First-principles data

1. orthorhombic CuLa2C in Immm: DFT-PBEsol lowest optical-branch frequency at the BZ center (negative for an imaginary mode) 62.19 cm^-1, dimensionless electron–phonon coupling λel-ph 0.573, 300 K electron mean free path 3.836 nm
2. Bi2STeCl2 in P3m1: DFT (LDA) lowest optical-branch frequency at the BZ center (negative for an imaginary mode) 20.61 cm^-1